Task: estimate the r2SCAN+rVV10 result for methanol on clean Ti(0001) (coverage 0.84 per nm², intact) (remark: the slab's magnetism is unchecked; the slab's magnetism is probably much exaggerated; at best metastable, as a reacted form is lower in r2SCAN+rVV10).
Answer: work function change on adsorption -0.74 eV and magnitude of the adsorbate's Hirshfeld spin moment 0.27 μB

Q: What does r2SCAN+rVV10 give for CO adsorbate on the clean (111) surface of aluminum (coverage 0.91 per nm², intact)?
A: The work function change on adsorption is 0.05 eV.